Simulation summary

Within r²SCAN, the (21-31) surface of Ca2Co12P7 (P-6) is found to have an E<sub>surf</sub> of 1.8 J m-2.

Within r²SCAN, the (11-20) surface of ZnGa10O16 (R3m) is found to have an E<sub>surf</sub> of 1.4 J m-2.

Within r²SCAN, a CuMg<sub>4</sub>La(10-10) slab (P-62m) is found to have an E<sub>surf</sub> of 0.9 J m-2.

Within r²SCAN, a W<sub>5</sub>Ta<sub>7</sub>(150) slab (Cmmm) is found to have an E<sub>surf</sub> of 3.2 J m-2.

Within r²SCAN, an Al<sub>3</sub>Cu<sub>7</sub>Th<sub>2</sub>(100) slab (P2/m) is found to have an E<sub>surf</sub> of 1.7 J m-2.

Within r2SCAN+rVV10, the (321) surface of Ag4TeS5 (I4/m) is found to have an E<sub>surf</sub> of 0.6 J m-2.

an YCsTe<sub>4</sub>(001) slab (P4/nbm) was studied in r2SCAN+rVV10, where its E<sub>surf</sub> equals 0.3 J m-2.

an Al<sub>7</sub>Cu<sub>5</sub>Sr(110) slab (Imm2) was studied in r²SCAN, where its E<sub>surf</sub> equals 1.3 J m-2.

The (10-11) surface of Lu2Se (P63/mmc) was studied in r2SCAN+rVV10, where its E<sub>surf</sub> equals 1.2 J m-2.

The (010) surface of HfTi2C3 (Immm) was studied in r²SCAN, where its E<sub>surf</sub> equals 1.8 J m-2.

The (210) surface of HfOs (Pm-3m) was studied in r²SCAN, where its E<sub>surf</sub> equals 3.1 J m-2.

Within r²SCAN, the (31-2) surface of In2Ge2O7 (C2/m) is found to have an E<sub>surf</sub> of 1.2 J m-2.